Task: estimate the WC result for triclinic Ge2Se3Sn2Te5 [#1] (remark: doubtful: it includes the strain energy of another functional's geometry).
Answer: energy of mixing from SnGeSe4 and SnGeTe4 in the P-42c structure -18.71 meV/atom